With HSE06, we obtain for CsNaOsO4 (I-4) a calculated band gap of 2.56 eV.
With PET-OMAD-S (machine-learned potential), we obtain for RbBaP (F-43m) (remark: without LO-TO splitting) a highest zone-center phonon of 161 cm-1.
With PBEsol, we obtain for Cs2MgI4 (I4/mmm) a static dielectric constant of 9.1.
Calculations on Ba2InAsO6 (Fm-3m) with LAK yield a volume of 13.5 Å³/atom.
With HSE06, we obtain for PbCl2F (I4/mmm) a volume of 32.6 Å³/atom.
Calculations on CrIn4 (Im-3m) with r²SCAN (remark: without LO-TO splitting) yield a highest zone-center phonon of 266 cm-1.
Calculations on V2Pd8NiRu (C2/m) (+0.8% uniaxial strain along [010]) with HISS yield a calculated band gap of 0.00 eV.
With HISS, we obtain for L12 Pt3Ga (Pm-3m) a calculated band gap of 0.00 eV.
Calculations on AlBNP (Pmc21) with vdW-DF2 yield a formation energy of -0.63 eV/atom.
With PBEsol, we obtain for CaCdV2O7 (C2) a shear modulus (Hill average) of 28.18 GPa, a Young's modulus (Hill average) of 76.08 GPa, a highest zone-centre vibration of the computed cell of 916.7 cm⁻¹, an energy of mixing from Cd2V2O7 and Ca2V2O7 in the C2/m structure of 2.168 meV/atom, a Poisson's ratio (Hill average) of 0.350 and a longitudinal speed of sound in a polycrystal of 5.622 km/s.
With MEAM (force field), we obtain for C15 TiCo2 (Fd-3m) (+3.6% shear strain between [001] and [110]) (remark: without LO-TO splitting) a highest zone-center phonon of 397 cm-1.
Calculations on pyrite-type platinum diphosphide with PBEsol (remark: without LO-TO splitting) yield a highest zone-center phonon of 494 cm-1.
Calculations on CdZn4Se2Te3 (R3m) (+1% uniaxial strain along [1-100]) with PET-OMat-S (machine-learned potential) yield a volume of 28.5 Å³/atom.
With r²SCAN, we obtain for SnGe2Si5 (Pmm2) a lowest optical phonon at the zone centre (negative if imaginary) of 75.08 cm⁻¹.
Calculations on Hg5Se2Te3 (R3m) (+1.5% uniaxial strain along [1-100]) with Stillinger-Weber (force field) yield a lowest optical phonon at the zone centre (negative if imaginary) of 22.48 cm⁻¹.
With AM05, we obtain for MgHgCd2Te4 (Cm) a volume of 34.6 Å³/atom.